Computed values

When cyclo[CH(CH3)CH2N(CH3)2SiO]* ring-opening to SiOCH(CH2N(CH3)2)(CH3)* over Ni(111) is calculated with rev-vdW-DF2 (remark: the surface itself rearranges; further bonds break past the saddle), the dTS(N-Si), breaking bond is 4.37 Å, the ν_imag of the transition state (magnitude, slab frozen) is 410 1/cm, the Bader charge on the adsorbate in the transition state (net) is 0.43 e and the ΔE_ZPE‡ for the forward reaction is -0.12 eV.